We ran PBE+D3 on rock salt InTe ((111) biaxial strain, ε = -3%) and found that its resistivity times mean free path, ρλ (in the basal plane) is 12.19 10⁻¹⁶ Ω m², its resistivity times mean free path, ρλ (along c) is 10.87 10⁻¹⁶ Ω m² and its mean in-plane stress, positive in tension is -2.060 GPa.
When O3-NaRhO2 ((0001) biaxial strain, ε = -4.5%) is calculated with PBEsol, the lowest optical phonon at the zone centre (negative if imaginary) is 186.0 cm⁻¹, the mean lattice thermal conductivity at 300 K is 38.58 W/(m K), the lattice thermal conductivity across the c axis at 300 K is 53.00 W/(m K), the lattice thermal conductivity along the c axis at 300 K is 9.724 W/(m K) and the mean lattice thermal conductivity at 300 K with a single isotope of each element is 38.61 W/(m K).
We ran PBEsol on rock salt SiC (No. 225) and found that its density of states within about 0.2 eV of the Fermi level is 0.136 states/eV per atom, its energy relative to the zinc blende structure is 654.6 meV/atom and its mean Fermi velocity is 5.131 10⁵ m/s.
We ran PBE on hexagonal TiW2N3 (No. 187) and found that its density of states within about 0.2 eV of the Fermi level is 0.374 states/eV per atom.
When trigonal ordered Ga0.5Al0.5N (No. 156) ((0001) biaxial strain, ε_∥ = +3%, ε_⊥ = 0) is calculated with GW (G₀W₀@PBE), the calculated smallest direct gap is 3.753 eV.
We ran MACE-MPA-0 (machine-learned potential) on rhombohedral AgScS2 (No. 166) (remark: without LO-TO splitting) and found that its highest zone-center phonon is 287 cm⁻¹.
We ran PBEsol on cubic AlAs (ε = +1.6% along [001], all other strain components zero) and found that its energy relative to the unstrained cell is 1.893 meV/atom and its uniaxial stress, positive in tension is 1.706 GPa.
When TiAgAl2 (I-4m2) is calculated with PBEsol, the lowest optical phonon at the zone centre (negative if imaginary) is 156.4 cm⁻¹, the resistivity from phonons at 300 K (in the basal plane) is 33.68 μΩ cm, the resistivity from phonons at 300 K (along c) is 22.75 μΩ cm, the electron-phonon coupling constant λ is 0.504 and the electrons' mean free path at 300 K is 3.927 nm.
When rock-salt TiN (Fm-3m) (+1.2% uniaxial strain along [001]) is calculated with PBEsol, the resistivity times mean free path, ρλ (in the basal plane) is 5.924 10⁻¹⁶ Ω m², the resistivity times mean free path, ρλ (along c) is 5.986 10⁻¹⁶ Ω m², the energy relative to the unstrained cell is 2.527 meV/atom and the uniaxial stress, positive in tension is 7.003 GPa.
When Au0.5Pt0.5 (alloy) is measured, the band gap is 0 eV (metallic, no gap). We ran r2SCAN on tetragonal PtAu (No. 123) and found that its calculated band gap is 0.0 eV.
We ran CHGNet 0.3.0 (machine-learned potential) on tetragonal LuNi2B2C (No. 139) and found that its volume is 10 Å³ per atom.
We ran PBEsol on trigonal BAlN2 (No. 156) and found that its density is 3.330 g/cm³, its mean distance to the nearest neighbour is 1.641 Å, its lattice constant a is 2.850 Å, its lattice constant c is 4.664 Å and its mean distance from the B site to its 4 nearest neighbours is 1.676 Å.